HfZr₂Rh₂NiAl₃ (Cm) by PBEsol → mean density of states in a window of roughly ±0.4 eV centred on EF 0.552 states/eV per atom
GeSi4C2 (Cm), neutral Si vacancy (site 1 of 8), 42-atom cell by GFN1-xTB (tight binding) → mean density of states in a window of roughly ±0.4 eV centred on EF 0.152 states/eV per atom
MgVCo₂ (P4/mmm), neutral Co(V), 32-atom cell by r²SCAN+rVV10 (remark: doubtful) → mean density of states in a window of roughly ±0.4 eV centred on EF 0.549 states/eV per atom, spin polarization ratio near the Fermi energy 19.01 %, net magnetic moment of the simulation cell (spin only) 14.25 Bohr magnetons, maximum site-projected spin moment 2.163 Bohr magnetons
CaZn₁₁ (I4₁/amd), Ag(Zn) (site 1 of 3), 1 in 22 by r2SCAN → mean density of states in a window of roughly ±0.4 eV centred on EF 0.194 states/eV per atom
HfZr₂Ti₄N₇ (R3m), B(N) (site 7 of 7), 4.76% B by PBEsol → mean density of states in a window of roughly ±0.4 eV centred on EF 0.363 states/eV per atom
ZrIrGa₂ (Cmcm), neutral Bᵢ, 32-atom cell by PBEsol → mean density of states in a window of roughly ±0.4 eV centred on EF 0.399 states/eV per atom
IrCo₄ (I4/mmm) by PBEsol → mean density of states in a window of roughly ±0.4 eV centred on EF 1.330 states/eV per atom, spin polarization ratio near the Fermi energy -29.27 %, maximum site-projected spin moment 1.694 Bohr magnetons
Nb₂SSe₃ (P-6m2), neutral V(Nb) (site 3 of 3), 36-atom cell by MVS (remark: doubtful: the cells may differ in a second way, such as a distortion that only some of them made, so their differences needn't come from the stated change) → mean density of states in a window of roughly ±0.4 eV centred on EF 0.703 states/eV per atom
Co₃Si (P6₃/mmc), Ge(Si), 1 in 6 by r2SCAN → mean density of states in a window of roughly ±0.4 eV centred on EF 1.081 states/eV per atom
alpha-dicobalt silicide, Pd(Co) (site 2 of 2), 1 in 16 by r2SCAN → mean density of states in a window of roughly ±0.4 eV centred on EF 0.601 states/eV per atom, spin polarization ratio near the Fermi energy -32.42 %, net magnetic moment of the simulation cell (spin only) 11.76 Bohr magnetons, maximum site-projected spin moment 1.204 Bohr magnetons
Ta5Mo3 (P4/mmm) by PBEsol → mean density of states in a window of roughly ±0.4 eV centred on EF 0.899 states/eV per atom
YGa3 (R-3m) by PBEsol → mean density of states in a window of roughly ±0.4 eV centred on EF 0.348 states/eV per atom
Pt₄Ni (I4/m) by PBEsol → mean density of states in a window of roughly ±0.4 eV centred on EF 1.552 states/eV per atom, spin polarization ratio near the Fermi energy -16.36 %, maximum site-projected spin moment 0.567 Bohr magnetons
La₆Ru₂Zn (C2/m), Ga(Zn), 1 in 4 by r2SCAN → mean density of states in a window of roughly ±0.4 eV centred on EF 0.948 states/eV per atom
Au₁₃Cu₃ (Amm2), neutral V(Au) (site 2 of 7), 32-atom cell by PBEsol → mean density of states in a window of roughly ±0.4 eV centred on EF 0.281 states/eV per atom
TaNb2W5 (I4/mmm), Mo substituting for Ta, 1 in 4 by r²SCAN+SOC → mean density of states in a window of roughly ±0.4 eV centred on EF 0.469 states/eV per atom
Hf₂Mo₂C₃ (P-1), neutral Hfᵢ, 35-atom cell by r2SCAN → mean density of states in a window of roughly ±0.4 eV centred on EF 0.374 states/eV per atom
Sc₂Pt₄AlSi₃ (P-4m2), In(Si) (8-fold site), 1 in 12 by MS1 → mean density of states in a window of roughly ±0.4 eV centred on EF 0.529 states/eV per atom
Ti₂Ta₂Co (I4/mmm), neutral Co(Ta), 25-atom cell by BEEF-vdW (remark: doubtful: the average over energy may be far from the value at the Fermi level itself, and can even change the other way) → mean density of states in a window of roughly ±0.4 eV centred on EF 1.050 states/eV per atom
Ta₅NbRh₂ (P-4m2), neutral V(Ta) (site 2 of 2), 32-atom cell by PBEsol → mean density of states in a window of roughly ±0.4 eV centred on EF 0.766 states/eV per atom
Fe2Ni9As (P4/mmm), Bi substituting for As, 1 in 4 by BEEF-vdW → mean density of states in a window of roughly ±0.4 eV centred on EF 0.864 states/eV per atom, spin polarization ratio near the Fermi energy -49.96 %, net magnetic moment of the simulation cell (spin only) 40.66 Bohr magnetons, maximum site-projected spin moment 2.909 Bohr magnetons
La₄SnSb₂ (I-42d), neutral V(Sb), 28-atom cell by HSE06 → mean density of states in a window of roughly ±0.4 eV centred on EF 0.862 states/eV per atom
Ga₃S₄ (I4₁/amd), neutral V(S), 28-atom cell by PBEsol → mean density of states in a window of roughly ±0.4 eV centred on EF 0.219 states/eV per atom
NbB₃ (C2/c) by WC → mean density of states in a window of roughly ±0.4 eV centred on EF 0.248 states/eV per atom
alpha-SnO (P4/nmm) by vdW-DF-cx → mean density of states in a window of roughly ±0.4 eV centred on EF 0.051 states/eV per atom
MnCoO₄ (C2/m) by rVV10 (remark: doubtful) → mean density of states in a window of roughly ±0.4 eV centred on EF 0.496 states/eV per atom, spin polarization ratio near the Fermi energy 72.56 %, maximum site-projected spin moment 2.490 Bohr magnetons
YSc₂AlC (P4/mmm) by HSE06 (remark: doubtful: the average over energy may be far from the value at the Fermi level itself, and can even change the other way) → mean density of states in a window of roughly ±0.4 eV centred on EF 0.173 states/eV per atom
HfTiNi₂Si₂ (Amm2) by r2SCAN → mean density of states in a window of roughly ±0.4 eV centred on EF 0.595 states/eV per atom
RuNi₃Al₄ (P4/mmm), Pt(Ni) (next to 8 Al and 6 Ni), 1 in 12 by BEEF-vdW → mean density of states in a window of roughly ±0.4 eV centred on EF 0.426 states/eV per atom
gold, Mg(Au), 1 in 27 by r²SCAN+SOC → mean density of states in a window of roughly ±0.4 eV centred on EF 0.310 states/eV per atom
Sc₉SbGe₆ (P-6), close pair by HSE06 → mean density of states in a window of roughly ±0.4 eV centred on EF 0.488 states/eV per atom
CaNb₂Ru₃ (P4/mmm), Au(Ru) (14-fold site), 1 in 12 by PBEsol → mean density of states in a window of roughly ±0.4 eV centred on EF 0.685 states/eV per atom